Simulation summary

| Crystal | Case | Theory | Remark | Molecular adsorption energy (negative if bound) [eV] |
|---|---|---|---|---|
| W(110) (clean surface) | tetrakis(dimethylamido)hafnium adsorbed on a full inhibitor layer of 1,2,4-triazole (bound by triazole → C2H3N3*; 2.7 per nm²), simulation cell cross-section 1.48 nm² | optB88-vdW//r2SCAN+rVV10 | not checked against measurements | -1.51 |
| pristine TiN(100) | H2O adsorbed on a full inhibitor layer of aniline (bound by aniline → C6H6N* + ½ H2; 4.5 per nm²), simulation cell cross-section 1.78 nm² | RPBE//r2SCAN+rVV10 | r2SCAN+rVV10 missed its lab check on layers' densities and losses | -0.29 |
| Ru(0001) (clean surface) | tetrakis(tert-butoxo)hafnium adsorbed on a full inhibitor layer of acetic acid (bound by AcOH → C2H3O2* + ½ H2; 7.6 per nm²), less one molecule per cell,, simulation cell cross-section 1.57 nm² | rev-vdW-DF2//r2SCAN+rVV10 | not checked against measurements | -0.61 |
| w-CoO(0001) with a bridging OH density of 5.7 × 10¹⁴ cm⁻² (Co native oxide model) | MoO2Cl2 adsorbed on a full inhibitor layer of acetic acid (bound by AcOH + OH* → C2H3O2* + H2O; 5.7 per nm²), less one molecule per cell,, simulation cell cross-section 1.40 nm² | HSE06-D3(BJ)//r2SCAN+rVV10 | not checked against measurements; includes a rearrangement of the surface | -1.77 |
| amorphous SiO2 with 4.1×10¹⁴ OH/cm² | bis(cyclopentadienyl)ruthenium adsorbed, simulation cell cross-section 1.45 nm² | HSE06-D3(BJ)//r2SCAN+rVV10 | not checked against measurements; one patch of a glass that a learned potential made; the slab has a lower form | -1.07 |
| bare WC(0001), ending in W | MoCl5 adsorbed on a full inhibitor layer of aniline (bound by aniline → C6H6N* + ½ H2; 3.4 per nm²), less one molecule per cell,, simulation cell cross-section 0.88 nm² | rev-vdW-DF2//r2SCAN+rVV10 | not checked against measurements | -3.47 |
| amorphous HfO2 with 6.7×10¹⁴ OH/cm² | tetrakis(dimethylamido)hafnium adsorbed on a full inhibitor layer of trimethoxy(phenyl)silane (bound by SiPh(OMe)3 + H* → SiC8H11O2* + CH4O; 2.5 per nm²), less one molecule per cell,, simulation cell cross-section 1.19 nm² | ωB97M-V//r2SCAN+rVV10 | not checked against measurements; one patch of a glass that a learned potential made; the reference layer relaxed to a lower form | -1.11 |
| Co(0001) (clean surface) | bis(ethylcyclopentadienyl)ruthenium adsorbed on a full inhibitor layer of acetylacetone (enol) (bound by Hacac → C5H7O2* + ½ H2; 2.7 per nm²), simulation cell cross-section 1.47 nm² | optB88-vdW//r2SCAN+rVV10 | not checked against measurements | -0.95 |